rev-vdW-DF2 run on transformation of surface-bound Ti(NH₃)Cl into surface-bound Ti(HCl)(NH₂) on the nitrogen/titanium-terminated (100) face of TiN finished: N-H separation at the saddle point for the dissociating bond = 2.49 angstrom, d(Cl–H) at the transition state for the incipient bond = 1.32 angstrom, magnitude of the imaginary frequency at the transition state in the rigid-slab approximation = 355 cm-1, net adsorbate charge at the transition state from Bader analysis = 0.31 e, ZPVE correction to the forward barrier height = -0.17 eV
r2SCAN+rVV10 run on bare Ru(0001), reaction C6H9* + H2O → hexyne + OH* at a full inhibitor layer of 3-hexyne (bound by hexyne → C6H9* + ½ H2; 3.2 per nm²), 1.57 nm² cell finished: H–C separation at the saddle point for the bond that forms = 1.51 angstrom, d_TS(O–H) of the bond cleaved in the reaction = 1.18 angstrom, C-Ru interatomic distance at the TS geometry (min. of 7 bonds broken in the reaction) = 2.08 angstrom, longest carbon–ruthenium distance in the transition state among the 7 such bonds broken in the reaction = 2.33 angstrom, TS imaginary frequency (lower bound) = 1160 cm-1, ZPE(TS) − ZPE(separated reactants) = -0.04 eV
r2SCAN+rVV10 run on polar o-phase (Pca21) ZrO₂ (111) film with 5 layers of metal ions and vacuum on both sides, bulk P along [001], H₂O surface density of 3 per 46 Å² on each of the two faces (remark: not checked against measurements) finished: mean length of the bonds from OH to its 2 coordinating metal ions at the positive polar termination = 2.17 angstrom, average Bader charge q_B of OH bridging 2 cations on the positively polarised face = -0.70 e, mean length of the bonds from OH to its 3 coordinating metal ions at the positive polar termination = 2.34 angstrom, average Bader charge q_B of OH bridging 3 cations on the positively polarised face = -0.72 e, avg. H₂O–cation bond length (H₂O bound to 1 cation, positive polar face) = 2.36 angstrom, average net Bader charge of 1-fold cation-coordinated H₂O at the positive polar surface = -0.01 e
transition-state theory on HSE06-D3(BJ)//r2SCAN+rVV10 run on amorphous Ta2O5 with 4.7 OH per nm², reaction O-[C5H13O2Si]* + Hf(NMe2)4 → O-Hf(NMe2)3* + [C5H13O2Si]NMe2 (Hf(NMe2)4 = tetrakis(dimethylamido)hafnium) at a full inhibitor layer of trimethoxy(propyl)silane (bound by Si(nPr)(OMe)3 + H* → SiC5H13O2* + CH4O; 1.6 per nm²), less one molecule per cell,, 1.27 nm² cell, gas at 10 Pa (remark: not checked against measurements; from a constrained structure, not a true saddle; one patch of a glass that a learned potential made; other bonds change too; the slab has a lower form; with estimated vibrations) finished: log₁₀ of the net reaction rate per surface site (s⁻¹) at 150 °C, side reactions ignored = -15.8, log₁₀ of the net reaction rate per surface site (s⁻¹) at 250 °C, side reactions ignored = -14.1, log₁₀ of the net reaction rate per surface site (s⁻¹) at 350 °C, side reactions ignored = -12.9
HSE06 on r2SCAN geometries run on amorphous InGaZnO4, Ga atom (bonded to 4 O; 2.92 Å from the defect) at interstitial H (charge -1; as H on metal; nearest metals Ga at 1.5 Å, Zn at 2.3 Å, Ga at 2.5 Å, Ga at 2.9 Å and Zn at 3.0 Å) (remark: such values missed their lab check; a learned potential made the glass; the structure isn't a minimum in HSE06; usually not the lowest form at this charge) finished: ⁷¹Ga NMR quadrupolar coupling parameter C_Q = -14.9 MHz
HSE06-D3(BJ)//r2SCAN+rVV10 run on clean Si(001)-(2×1) surface, ε_xx = ε_yy = −3.0%, reaction Al (second layer) + Si (top layer) → Al (top layer) + Si (second layer) (direct exchange between the top two layers; the two bonded atoms swap places directly, with no adatom or vacancy to help), cell cross-section 2.22 nm² parallel to the surface (remark: not checked against measurements; its electronic state is in doubt; the reference surface relaxed to a lower form) finished: activation energy = 1.22 eV, reverse barrier from an intermediate = 1.64 eV
r2SCAN meta-GGA run on interstitial oxygen in amorphous indium gallium zinc oxide (In:Ga:Zn = 3:2:1), at a site where it rests at charge 0 as a peroxide ion, with O bonded to In at 2.15 Å, Zn at 2.17 Å, In at 2.55 Å, and O bonded to Ga at 1.88 Å, Zn at 2.19 Å, Fermi level at the conduction band minimum, against ½O2 (remark: a learned potential made the glass; not checked against measurements, and a related check on crystals missed; one site in one model) finished: defect formation energy, q = 0 = 0.69 eV, defect formation energy, q = -2 = -0.66 eV
CCSD(T)//ωB97X-D3(BJ) run on the gas-phase ligand exchange CoCl2 + Al(CH3)3 → Co(CH3)Cl + Al(CH3)2Cl (remark: not checked against measurements) finished: ΔH_rxn at 298 K = -10.2 kJ mol⁻¹